DFT results

Compound	Space group	Case	Method	Remark	E_surf [J m-2]	experimental value
ScRhAl₅	P4/mmm, #123	(102) facet	r²SCAN	-	1.62	-
PbTiO3	Amm2	(122) surface	r²SCAN	-	0.93	-
ZnInGaO₄	R3m, #160	(10-17) facet	r²SCAN	may be polar	1.57	-
Sr₇MgAl₁₂O₂₄Se₂	R3m, #160	(0001) facet	r²SCAN	may be polar	1.38	-
trigonal Ti₂C	R-3m, #166	(10-14) facet	r²SCAN	-	2.04	-
Ni2Te3O8	C2/c	(111) surface	r2SCAN+U	-	0.46	-
Na₂Zn₃F₈	C2/m, #12	(100) facet	r²SCAN	-	0.35	-
Fe₆Ga	R-3m, #166	(11-20) facet	r²SCAN	-	2.25	-
fcc Fe	Fm-3m, #225	(211) facet	r²SCAN	perhaps lowered by a distortion	2.26	Fe (fcc, Fm-3m): mean surface energy = 2.2 J/m²
Hf2GaSb3	P-4m2	(110) surface	r²SCAN	-	1.04	-
beta-Mn-type W₃Al₂C	-	(211) facet	r²SCAN	-	2.33	-
Cu₂GaTe₃	Cc, #9	(33-1) facet	r²SCAN	-	0.43	-